DFT results

Q: What does MS-PBEl give for Sb incorporated on the Bi sublattice (next to 3 Al and 1 Ga) in GaAlBi2 (space group #160) (substitution level 1/14) (remark: doubtful: the k-mesh, or the interpolation on it, may be too coarse)?
A: The DOS near EF (about ±0.4 eV) is 0.087 states/eV per atom.

Task: estimate the MS1 result for Bi substituting for Sb in CsRbCd2Sb2 (space group P-3m1) (1 in 8) (remark: doubtful: it includes the strain energy of another functional's geometry).
Answer: ΔE_sub 0.26 eV